First-principles data

With TM, we obtain for Zr substituting for Hf (next to 4 C and 2 N) in Hf2NbCN2 in I4mm (1 in 10) a density of states within about 0.4 eV of the Fermi level of 0.310 states/eV per atom. With DFT (PBEsol), we obtain for a neutral missing Pt atom (v_Pt) in Sr3Pt4Zn4 in I-42m, #121 (33 atoms per supercell) a density of states within about 0.4 eV of the Fermi level of 0.359 states/eV per atom. Calculations on neutral antisite Zr on the Te sublattice (Zr_Te) (site 2 of 2) in Zr2Te in C2/m, #12 (36 atoms per supercell) with DFT-LDA yield a density of states within about 0.4 eV of the Fermi level of 0.941 states/eV per atom. Calculations on Pb on the Ga site (Pb_Ga) in YPt4GaAl2 in R-3m, #166 (1 in every 4 substituted) with r2SCAN meta-GGA yield a density of states within about 0.4 eV of the Fermi level of 0.247 states/eV per atom. Calculations on Sn8Ge7Si in P1, #1 with HISS yield a density of states within about 0.4 eV of the Fermi level of 0.037 states/eV per atom. With r2SCAN meta-GGA, we obtain for ScSnGe2 in Cmcm a density of states within about 0.4 eV of the Fermi level of 0.467 states/eV per atom. Calculations on neutral antisite Mg on the Rh sublattice (Mg_Rh) (8-fold site) in Mg5Rh6Bi in C2/m, #12 (36 atoms per supercell) with DFT (PBEsol) yield a density of states within about 0.4 eV of the Fermi level of 0.297 states/eV per atom. Calculations on hexagonal NbSi2 with r2SCAN meta-GGA yield a density of states within about 0.4 eV of the Fermi level of 0.304 states/eV per atom.